[rev-vdW-DF2//r²SCAN+rVV10] NH₂ on clean sphalerite-structure ZnS(110), molecularly adsorbed at 0.82 per nm² (remark: the same calculation in r2SCAN+rVV10 missed its lab check): E_slab+ads − E_slab − E_ads,free = -1.21 eV
[r²SCAN+rVV10] β-ZrF₄(100) with one ZrF₄ adunit, reaction Zr(CH3COO)* + F* + CH3COOH(g) → Zr(CH3COO)2* + HF(g) at the added Zr atom (originally bonded to 6 F), 1.54 nm² supercell (remark: not checked against measurements): reaction energy for uptake of the ligand = -0.35 eV
[LAK on r²SCAN geometries] amorphous Ga-Zn oxide (Ga:Zn = 2:1), O atom (bonded to 2 Ga and 1 Zn; 3.02 Å from the defect) at interstitial H (charge +1; as a hydroxyl; nearest metals Ga at 2.3 Å, Zn at 2.5 Å, Zn at 2.5 Å, Ga at 2.9 Å and Ga at 3.1 Å) (remark: such values missed their lab check; a learned potential made the glass): oxygen-17 quadrupolar coupling C_Q = 4.84 MHz
[ωB97M-V//ωB97X-D3(BJ)] reactant complex of the gas-phase protolysis Si(CH3)3(N(CH3)2) + CH3C(O)OH → Si(CH3)3(OC(CH3)(O)) + HN(CH3)2, spin-zero state (remark: not checked against measurements): ΔH_298 with respect to the isolated reactants = -44.7 kJ mol⁻¹
[HSE06 (partly with r²SCAN force constants) + T-matrix and Boltzmann transport] Si, interstitial Co atom (Coᵢ), charge state +1, 2 unpaired electrons, free-carrier scattering neglected, defect concentration 1 × 10²⁰ cm⁻³ (remark: the same calculation in r2SCAN missed its lab check on dopants that give free carriers; leaves out scattering by the defect's spin or reorientation): lattice contribution to thermal conductivity at 300 K including boundary scattering with Lb = 20 nm = 14.1 W/(m·K), lattice contribution to thermal conductivity at 300 K including boundary scattering with Lb = 100 nm = 28.0 W/(m·K), lattice contribution to thermal conductivity at 300 K including boundary scattering with Lb = 1000 nm = 46.5 W/(m·K)
[r²SCAN] orthorhombic IrSi in Pnma, structure type MnP, b < a < c, shear plane (100), shear direction [010], all other σij = 0: stored elastic energy under 1.4% shear deformation = 0.9 meV atom⁻¹, stored elastic energy under 3.5% shear deformation = 5.5 meV atom⁻¹, stored elastic energy under 7% shear deformation = 20.9 meV atom⁻¹, stored elastic energy under 10.5% shear deformation = 43.2 meV atom⁻¹, stored elastic energy under 12.2% shear deformation = 55.5 meV atom⁻¹, stored elastic energy under 14% shear deformation = 68.1 meV atom⁻¹
[r²SCAN+rVV10] NiF₂(110) surface, reaction Ni* + 2 F* + Si(CH3)3(OCH3)(g) → Ni vacancy + NiF(OCH3)(g) + SiF(CH3)3(g) at a top Ni atom (originally bonded to 5 F), 1.20 nm² supercell (remark: this method missed its lab check on which materials etch): overall energy of reaction per atom etched = 5.13 eV
[PBEsol on HSE06 geometries] alpha-quartz SiO2 in P3221, P on Si's site next to Zr on Si's site, charge 0, spin 1/2, about C1 symmetry, nucleus: O with 1 P at 1.60 Å and 1 Si at 1.63 Å, 1.6 Å from the atom with the most spin (remark: this charge is never the stable one): isotropic ¹⁷O HFCC = -44.4 MHz, anisotropic ¹⁷O hyperfine coupling constant b (A∥ = a + 2b) = -5.55 MHz, ¹⁷O quadrupolar coupling constant CQ = -6.91 MHz, site spin magnetisation (Voronoi-cell integration) = 0.038 electrons